First-principles data

Crystal  System  Theory  Remark  Ground-state Bader charge of Ti [e]  Q_Bader of Ti (final state, incl. core-hole charge) [e]  Range of initial-state Ti 2p3/2 core-level shifts among like atoms (max − min) [eV]
bare TiN (100) substrate  surface Ti atom (bonded to 5 N, and to Cl of the adsorbate; level with the adsorbate-free surface's top heavy atom; one of 5 alike) beside the adsorbed product of the step WCl5 → WCl4* + Cl*, coverage 0.86 × 10¹⁴ cm⁻²  r2SCAN on r2SCAN+rVV10 geometries  may be in another magnetic state; the product may have lower forms  1.85  1.47  0.44